Simulation summary

r2SCAN+rVV10 predicts that Ni₂CaSb₂O₄Se₂ (space group I4/mmm) has a DOS near E_F (about ±0.4 eV) of 0.457 states/eV per atom. HISS gives V₃WP₄ (space group Pm) a calculated electronic band gap of 0.0 eV. GGA-PBEsol gives Au₃Ca₂P (space group R3̄m) a cell volume per atom of 20 Å³ per atom. r2SCAN meta-GGA predicts that ordered Sn₀.₂Si₀.₈ (space group I4̄m2) (under biaxial strain of +1% in the (001) plane) has a cell volume per atom of 23 Å³ per atom.